DFT results

When Sm3BCN4 (Imm2) is calculated with r²SCAN, the shear modulus is 106 GPa and the E-modulus is 262 GPa.